Simulation summary

| formula | space group | theory | remark | result |
|---|---|---|---|---|
| B1 Cu2 In2 Pt4 | I4/mmm, no. 139 | DFT (r2SCAN) | - | mean atoms-in-molecules (AIM) basin volume for Pt 18.7 Å³; mean atoms-in-molecules (AIM) basin volume for Cu 11.6 Å³; mean atoms-in-molecules (AIM) basin volume for In 14.6 Å³; mean atoms-in-molecules (AIM) basin volume for B 5.9 Å³ |
| Ge1 La1 Mg2 N1 | Cmcm, no. 63 | DFT (r2SCAN) | - | lanthanum 5d occupation number per atom 1.7; occupied La 5d band centre relative to EF -3.04 eV; lanthanum 4f occupation number per atom 0.2; occupied La 4f band centre relative to EF -2.23 eV; germanium 4s occupation number per atom 1.6; occupied Ge 4s band centre relative to EF -8.87 eV |
| Ba3 Li2 Np1 O6 | C2/m, no. 12 | DFT (r2SCAN) | - | total magnetic moment per atom 0.00 μB/atom |
| Ga3 N8 Sr8 | C2/m, no. 12 | DFT (r2SCAN) | - | mean atoms-in-molecules (AIM) basin volume for Sr 19.4 Å³; mean atoms-in-molecules (AIM) basin volume for Ga 19.1 Å³; mean atoms-in-molecules (AIM) basin volume for N 19.8 Å³ |
| C22H24O2 | P-1, no. 2 | r2SCAN+rVV10 shifted to the HSE06 gap | - | refractive index in the long-wavelength limit 1.79; ε_inf 3.20; refractive index at a wavelength of 589 nm 1.86; double refraction at long wavelengths 0.403; birefringence Δn at 589 nm 0.489; Abbe no. 15 |
| Rh1 Ru1 Y2 | Fm-3m, no. 225 | DFT (r2SCAN) | - | partial DOS of Y 4d states at EF per eV and Y atom 0.32; partial DOS of Ru 4d states at EF per eV and Ru atom 0.52; partial DOS of Rh 4d states at EF per eV and Rh atom 0.31 |
| C12H26N2O10 | P-1, no. 2 | r2SCAN+rVV10 | - | carbon 2p occupation number per atom 2.6; mean energy of the filled carbon 2p states measured from the valence band edge -4.87 eV; hydrogen 1s occupation number per atom 0.6; mean energy of the filled hydrogen 1s states measured from the valence band edge -5.38 eV; oxygen 2p occupation number per atom 4.7; mean energy of the filled oxygen 2p states measured from the valence band edge -2.99 eV |
| Ag1 La2 Pd4 Sn3 | P-4m2, no. 115 | DFT (r2SCAN) | - | unscreened plasma frequency 4.03 eV; rms Fermi velocity ⟨v_F²⟩^(1/2) 4.76 ×10⁵ m/s; interconnect figure of merit ρλ 15.8 ×10⁻¹⁶ Ω m²; smallest principal plasma frequency 3.12 eV; Drude plasma energy (maximum over directions) 4.42 eV; product of bulk resistivity and mean free path (ρ0λ) along the optimal axis 13.4 ×10⁻¹⁶ Ω m² |
| TiNb3C2As2 | P3m1 | DFT (r2SCAN) | - | average interband dielectric loss factor ε″ over the 800–2500 nm band 31 |
| Mg3Pd2Hg3 | P-62m | DFT (r2SCAN) | - | main component Vzz of the EFG tensor at Mg 1.68 ×10²¹ V/m²; EFG asymmetry parameter η at the Mg site 0.72; abs(CQ) for Mg 8.09 MHz; highest-frequency Mg NQR line 2.24 MHz; main component Vzz of the EFG tensor at Pd -1.10 ×10²¹ V/m²; EFG asymmetry parameter η at the Pd site 0.00 |
| H3 O8 Ti1 Y3 | P2_1/m, no. 11 | r2SCAN shifted to the HSE06 gap | - | refractive index along the b axis at 589 nm 1.90; n(589 nm) at 33° from the a axis 1.91; refractive index n for 589 nm light polarised at 18° to the c axis 1.92 |
| Hg1 Li1 P1 S4 | I-4, no. 82 | r2SCAN shifted to the HSE06 gap | - | direct absorption edge (α = 1 μm⁻¹) 3.58 eV; computed offset of the absorption onset above the band gap 0.23 eV; direct absorption edge (α = 10 μm⁻¹) 3.89 eV; direct absorption coefficient at 589 nm 0.00 per μm; limiting efficiency of a 0.5-micrometre-thick solar cell based on the direct absorption spectrum 0.9 % |
| CsCdCmTe3 | Cmcm | r2SCAN+rVV10 | - | VB1–VB2 splitting in the spin channel of the VBM 0.03 eV |
| Au2 Cu5 Rh1 | I4/mmm, no. 139 | DFT (r2SCAN) | - | ⟨q_Bader⟩(Rh) -0.38 e; ⟨q_Bader⟩(Cu) 0.20 e; ⟨q_Bader⟩(Au) -0.31 e |
| Ag1 F5 In1 Li1 | C2/c, no. 15 | DFT (r2SCAN) | - | ⟨q_Bader⟩(Li) 0.91 e; ⟨q_Bader⟩(Ag) 0.80 e; ⟨q_Bader⟩(In) 2.20 e; ⟨q_Bader⟩(F) -0.78 e |
| Nb2 Ta6 Ti1 | P-3m1, no. 164 | DFT (r2SCAN) | - | Ta–Ta nearest-neighbor distance 2.81 angstrom; Nb–Nb nearest-neighbor distance 2.83 angstrom; dNN(Ti–Ta) 2.84 angstrom |
| Fe1 La1 Si2 | R-3m, no. 166 | DFT (r2SCAN) | - | main component Vzz of the EFG tensor at Si 0.83 ×10²¹ V/m²; EFG asymmetry parameter η at the Si site 0.08 |
| Al1 Pd3 Zn3 | R-3m, no. 166 | DFT (r2SCAN) | - | unscreened plasma frequency 4.92 eV; rms Fermi velocity ⟨v_F²⟩^(1/2) 7.29 ×10⁵ m/s; interconnect figure of merit ρλ 15.5 ×10⁻¹⁶ Ω m²; smallest principal plasma frequency 4.84 eV; Drude plasma energy (maximum over directions) 5.08 eV; product of bulk resistivity and mean free path (ρ0λ) along the optimal axis 15.0 ×10⁻¹⁶ Ω m² |
| In1 Se3 Y1 | R3m, no. 160 | r2SCAN with spin–orbit coupling | - | Eg (r2SCAN+SOC) 0.94 eV |
| Na4 Nd1 Pu3 S8 | R-3m, no. 166 | r2SCAN shifted to the HSE06 gap | - | refractive index at 589 nm (E ⊥ c) 2.59; refractive index n in the crystallographic c direction at λ = 589 nm 2.19 |
| Ni1 Pt9 V2 | P4/mmm, no. 123 | DFT (r2SCAN) | - | saturation magnetization 0.11 T; Fermi-level spin polarization -12 % |
| C14H13BN6ORuS | P-1, no. 2 | r2SCAN+rVV10 | - | dNN(Ru–C) 1.82 angstrom |
| La3ONSe2 | C2/m | r2SCAN shifted to the HSE06 gap | - | refractive index in the long-wavelength limit 2.42; ε_inf 5.87; refractive index at a wavelength of 589 nm 2.57; double refraction at long wavelengths 0.056; birefringence Δn at 589 nm 0.054; Abbe no. 12 |
| CaCoF4 | I4/mcm | r2SCAN+U | elastically unstable | density 3.92 g cm⁻³ |